With r²SCAN with HSE06 band edges, we obtain for a lithium-on-calcium substitution (Li_Ca) in gamma-Ca3(PO4)2 (Wyckoff position 6c at (0, 0, 0.2), growth conditions giving the defect its lowest formation energy) (remark: further charges may be stable) a formation energy with Fermi level at valence band top (charge 0) of 1.64 eV and a formation energy with Fermi level at valence band top (charge -1) of 2.94 eV.